{"formula": "VCrSb4", "sg": "P4/nbm", "xc": "r²SCAN", "crystallographic density Dx [g/cm³]": 7.67, "signed distance to the hull of all other phases (positive above) [meV atom⁻¹]": 152, "cohesive energy of the solid [eV/atom]": 3.03, "density of states at the Fermi level [per eV per atom]": 0.55}
{"formula": "ErIrSn", "sg": "P-62m", "xc": "GGA-PBE", "crystallographic density Dx [g/cm³]": 12.61, "density of states at the Fermi level [per eV per atom]": 0.62}
{"formula": "EuGd3Al4", "sg": "I4/mmm", "xc": "GGA-PBE", "crystallographic density Dx [g/cm³]": 6.17, "signed distance to the hull of all other phases (positive above) [meV atom⁻¹]": 49, "cohesive energy of the solid [eV/atom]": 3.70, "density of states at the Fermi level [per eV per atom]": 0.69}
{"formula": "Ho2MgO4", "sg": "C2/m", "xc": "r²SCAN", "crystallographic density Dx [g/cm³]": 7.36}
{"formula": "Hf3Ru2Ge3", "sg": "Cmcm", "xc": "GGA-PBE", "crystallographic density Dx [g/cm³]": 11.38, "cohesive energy of the solid [eV/atom]": 6.11, "density of states at the Fermi level [per eV per atom]": 0.56}
{"formula": "CsSnI2Br perovskite", "sg": "P4/mmm", "xc": "r²SCAN+rVV10", "crystallographic density Dx [g/cm³]": 4.43, "signed distance to the hull of all other phases (positive above) [meV atom⁻¹]": 25, "cohesive energy of the solid [eV/atom]": 2.87}
{"formula": "V3CP", "sg": "Cmcm", "xc": "r²SCAN", "crystallographic density Dx [g/cm³]": 5.81, "signed distance to the hull of all other phases (positive above) [meV atom⁻¹]": 11, "cohesive energy of the solid [eV/atom]": 5.80, "density of states at the Fermi level [per eV per atom]": 0.69}
{"formula": "Gd3Mg5Tl4", "sg": "P2/m", "xc": "r²SCAN", "crystallographic density Dx [g/cm³]": 7.78, "cohesive energy of the solid [eV/atom]": 2.69, "density of states at the Fermi level [per eV per atom]": 0.504}
{"formula": "IrOF2", "sg": "C2/c", "xc": "r²SCAN", "crystallographic density Dx [g/cm³]": 8.71, "signed distance to the hull of all other phases (positive above) [meV atom⁻¹]": 113, "cohesive energy of the solid [eV/atom]": 4.17, "density of states at the Fermi level [per eV per atom]": 0.48}
{"formula": "BiCdS2Br", "sg": "C2/m", "xc": "r²SCAN", "crystallographic density Dx [g/cm³]": 6.08, "signed distance to the hull of all other phases (positive above) [meV atom⁻¹]": -7, "cohesive energy of the solid [eV/atom]": 2.83}
{"formula": "ScRh3B", "sg": "Pm-3m", "xc": "r²SCAN", "crystallographic density Dx [g/cm³]": 8.84, "signed distance to the hull of all other phases (positive above) [meV atom⁻¹]": -30, "cohesive energy of the solid [eV/atom]": 6.11, "density of states at the Fermi level [per eV per atom]": 0.68}
{"formula": "Tb2PtAl6Si4", "sg": "R-3m", "xc": "GGA-PBE", "crystallographic density Dx [g/cm³]": 5.11, "signed distance to the hull of all other phases (positive above) [meV atom⁻¹]": -3, "density of states at the Fermi level [per eV per atom]": 0.24}
{"formula": "Na4MoFe2As4", "sg": "I-42m", "xc": "r²SCAN+rVV10", "crystallographic density Dx [g/cm³]": 4.41, "cohesive energy of the solid [eV/atom]": 3.39}
{"formula": "NbSBr", "sg": "R3m", "xc": "r²SCAN+rVV10", "crystallographic density Dx [g/cm³]": 5.08, "signed distance to the hull of all other phases (positive above) [meV atom⁻¹]": 21, "cohesive energy of the solid [eV/atom]": 5.03}
{"formula": "CrVO3", "sg": "P1", "xc": "r²SCAN+rVV10", "crystallographic density Dx [g/cm³]": 5.15}
{"formula": "CuS", "sg": "F-43m", "xc": "GGA-PBE", "crystallographic density Dx [g/cm³]": 4.48, "signed distance to the hull of all other phases (positive above) [meV atom⁻¹]": 7, "cohesive energy of the solid [eV/atom]": 3.49, "density of states at the Fermi level [per eV per atom]": 0.88, "observed": "CuS (P63/mmc): cohesive energy 670.2 kJ/mol, or 3.473 eV per atom (standard enthalpy of atomisation at 298 K); CuS (covellite, P63/mmc): density 4.64 g/cm³ (294.35 K, natural mineral)"}
{"formula": "PbBi2Se4", "sg": "R-3m", "xc": "rev-vdW-DF2", "crystallographic density Dx [g/cm³]": 7.68, "signed distance to the hull of all other phases (positive above) [meV atom⁻¹]": 0}
{"formula": "CsCuMo2O8", "sg": "P-3m1", "xc": "r²SCAN", "crystallographic density Dx [g/cm³]": 3.86, "signed distance to the hull of all other phases (positive above) [meV atom⁻¹]": 61, "cohesive energy of the solid [eV/atom]": 5.02}
{"formula": "TiNb3O6", "sg": "R-3", "xc": "r²SCAN", "crystallographic density Dx [g/cm³]": 5.37, "signed distance to the hull of all other phases (positive above) [meV atom⁻¹]": -53, "cohesive energy of the solid [eV/atom]": 6.89}
{"formula": "LaAsSe", "sg": "Pnma", "xc": "GGA-PBE", "crystallographic density Dx [g/cm³]": 6.29, "signed distance to the hull of all other phases (positive above) [meV atom⁻¹]": 32, "cohesive energy of the solid [eV/atom]": 4.80}
{"formula": "cubic Na3Bi", "xc": "r²SCAN+rVV10", "crystallographic density Dx [g/cm³]": 4.27, "signed distance to the hull of all other phases (positive above) [meV atom⁻¹]": 10, "cohesive energy of the solid [eV/atom]": 1.97, "observed": "Na3Bi (P63/mmc): density 3.7 g/cm³"}
{"formula": "ZrCoAs", "sg": "R3m", "xc": "r²SCAN", "crystallographic density Dx [g/cm³]": 7.86, "signed distance to the hull of all other phases (positive above) [meV atom⁻¹]": 78, "cohesive energy of the solid [eV/atom]": 5.24}
{"formula": "KAuSb", "sg": "Cmcm", "xc": "r²SCAN", "crystallographic density Dx [g/cm³]": 5.63, "signed distance to the hull of all other phases (positive above) [meV atom⁻¹]": 28, "cohesive energy of the solid [eV/atom]": 2.72}
{"formula": "Ac3Pt4Ge4", "sg": "C2/m", "xc": "GGA-PBEsol", "crystallographic density Dx [g/cm³]": 11.96, "density of states at the Fermi level [per eV per atom]": 0.68}
{"formula": "Sc2ZnAl3", "sg": "P63/mmc", "xc": "r²SCAN", "crystallographic density Dx [g/cm³]": 3.72, "signed distance to the hull of all other phases (positive above) [meV atom⁻¹]": 9, "cohesive energy of the solid [eV/atom]": 3.88, "density of states at the Fermi level [per eV per atom]": 0.66}
{"formula": "CoSi2O5", "sg": "Cccm", "xc": "r²SCAN+U", "crystallographic density Dx [g/cm³]": 2.77, "signed distance to the hull of all other phases (positive above) [meV atom⁻¹]": 35}
{"formula": "BaMg(CO3)2", "sg": "R3m", "xc": "r²SCAN", "crystallographic density Dx [g/cm³]": 3.55, "signed distance to the hull of all other phases (positive above) [meV atom⁻¹]": 54, "cohesive energy of the solid [eV/atom]": 5.88, "observed": "BaMg(CO3)2 (norsethite): density 3.838 g/cm³ (298 K, X-ray cell volume)"}
{"formula": "NaLiPdO2", "sg": "Imm2", "xc": "r²SCAN+rVV10", "crystallographic density Dx [g/cm³]": 4.65, "signed distance to the hull of all other phases (positive above) [meV atom⁻¹]": 59, "cohesive energy of the solid [eV/atom]": 3.90}
{"formula": "BaTi2As2O", "sg": "P4/mmm", "xc": "r²SCAN", "crystallographic density Dx [g/cm³]": 5.48, "signed distance to the hull of all other phases (positive above) [meV atom⁻¹]": -34, "cohesive energy of the solid [eV/atom]": 5.15, "density of states at the Fermi level [per eV per atom]": 0.08}
{"formula": "K4CdBr6", "sg": "Im-3m", "xc": "r²SCAN+rVV10", "crystallographic density Dx [g/cm³]": 3.14, "signed distance to the hull of all other phases (positive above) [meV atom⁻¹]": 56, "cohesive energy of the solid [eV/atom]": 2.95}
{"formula": "EuCr2Si2", "sg": "I4/mmm", "xc": "r²SCAN", "crystallographic density Dx [g/cm³]": 5.73, "signed distance to the hull of all other phases (positive above) [meV atom⁻¹]": -4, "cohesive energy of the solid [eV/atom]": 4.09, "density of states at the Fermi level [per eV per atom]": 0.80}
{"formula": "LiB3O5", "sg": "P21", "xc": "r²SCAN+rVV10", "crystallographic density Dx [g/cm³]": 2.41, "signed distance to the hull of all other phases (positive above) [meV atom⁻¹]": 69, "cohesive energy of the solid [eV/atom]": 6.41, "observed": "LiB3O5 (orthorhombic, Pna21): density 2.475 g/cm³ (single crystal)"}